Computed values

Within rev-vdW-DF2, acetylacetone (enol) adsorbed on bare TiN(111), ending in Ti (coverage 1.08 per nm², intact) (remark: at best metastable, as a reacted form is lower in r2SCAN+rVV10) is found to have a min. d(O–Ti), adsorbate O to surface Ti of 2.08 Å.